First-principles data

## Th5C4 (R-3m)
r2SCAN results
remark: the magnetic order is undecided
maximum magnetic moment on an individual atom: 0.10 Bohr magnetons
J_s: 0.04 T
absolute DOS spin polarization at E_F: 37 %

## KGe2VO6 (C2/c)
r2SCAN+U results
maximum magnetic moment on an individual atom: 1.56 Bohr magnetons
J_s: 0.19 T
energy gain of the FM state over the most stable alternative spin configuration: 1 meV per magnetic atom